DD-r2SCANH predicts that a Zr-on-Y substitution in In₂YKCl₆ [No. 146] (substituted fraction x = 1/4) has a theoretical energy gap between occupied and unoccupied states of 3.233 eV, a total spin moment per cell of 1 Bohr magnetons and a maximum local spin moment of 0.720 Bohr magnetons.

DFT (PBEsol) predicts that Ga₈NAs₇ [No. 146] has a formation energy of -0.15 eV per atom.

DFT (r2SCAN) predicts that Bi substituting for Sn in BaHgSnS4 [Ama2] (1 in 4) has a total spin moment per cell of 1 Bohr magnetons and a maximum local spin moment of 0.266 Bohr magnetons.

DFT (r2SCAN) gives a neutral vacancy on the P sublattice in GaNi₇P₂ [No. 139] (vs. pure elements, 50 atoms/cell) an energy of formation of 3.37 eV.

DFT (PBEsol) gives a neutral vacancy on the Hf sublattice (next to 5 Hf, 1 Nb and 8 Zn) in Zn₅NbHf₄ [No. 123] (40-site supercell) a density of states within about 0.4 eV of the Fermi energy of 0.634 states/eV per atom.

DFT (r2SCAN) gives a neutral vacancy on the Te sublattice in CdMg₂TeO₆ [No. 146] (40-site supercell) an average outward relaxation of the first-neighbor shell around the defect of 0.318 Å and a max. displacement of host atoms of 0.430 Å.

DFT (r2SCAN) predicts that SnSi₃C [No. 160] has a formation energy of 0.46 eV per atom.

optB86b-vdW predicts that the (110) face of Zn₂PdTa [No. 123] (10.1 Å thick) (remark: doubtful: it includes the strain energy of another functional's geometry) has a γ_surf of 1.97 J/m^2.